Simulation summary

Si0.5Ge0.5(100)-(2×1), with one Cl on each dimer atom, after replacing 4.9 Cl per nm² by F, removal of one surface atom as SiF3(g), 1.23 nm² cell by r2SCAN+rVV10 (remark: not checked against measurements; a rebuilt layer, which a real surface needn't reach; an upper bound; one random arrangement of the alloy) => ΔE_rem (minimum over sites found, any ligands supplied by the surface) 2.66 eV